Calculations on F on O's site in α-quartz SiO2 in P3221 (charge +1, atom: O with 2 Si at 1.58 to 1.64 Å, 2.6 Å from the defect) with r2SCAN meta-GGA yield a ground-state q_Bader(O) of -1.60 e and a change in O Bader charge relative to the perfect crystal of 0.02 e. Calculations on an O atom (bonded to H and C, and to Hf of the surface; donating an H bond to F) of intact adsorbed iPrOH on fluorinated monoclinic HfO2(-111), with 18.3 F per nm² (coverage 0.76 per nm²) with r²SCAN on r²SCAN+rVV10 geometries (remark: the surface is metastable, as it has a lower form; a bond of the surface opens) yield a ground-state partial charge on O from Bader analysis of -1.25 e, a Bader charge on O in the core-hole state, including the charge of the hole of -0.77 e and a Bader electrons gained by the adsorbate upon core-hole creation (overestimates the charge transfer) of 0.18. Calculations on interstitial oxygen neighboring a carbon dopant on an aluminum site (O_i–C_Al) in sapphire (Al2O3) (defect charge of +1) with r2SCAN meta-GGA yield a q_Bader(O) for one atom 3.5 Å from the defect center of -1.67 e and a q_Bader(Al) for one atom 4.0 Å from the defect center of 2.50 e.